a-InGaZnO4, H atom (neighbours Zn at 1.98 Å (which has 4 O); nearest O at 2.37 and 2.39 Å) with the most spin in its sphere at interstitial H (charge 0; as H on metal; nearest metals Zn at 2.0 Å, Ga at 2.3 Å, Ga at 2.5 Å, Zn at 2.6 Å and Zn at 2.7 Å) by r2SCAN (remark: a learned potential made the glass; the structure isn't a minimum in HSE06; this form is never the stable one in HSE06) => A_iso(¹H) 1131 MHz, weakest principal hyperfine coupling to the hydrogen-1 nucleus 1129 MHz, intermediate-magnitude principal value of the ¹H hyperfine tensor 1132 MHz, ¹H HFCC (largest-magnitude principal component) 1133 MHz